TaPtS4 [P2/m], on the lattice of TaPtSe4 by PBE+D3(BJ) → DOS near EF (about ±0.2 eV) 0.546 states/eV per atom
BaPd₂CS [P4mm] by PET-MAD-S 1.6 (machine-learned potential) → cell volume per atom 18.8 Å3/atom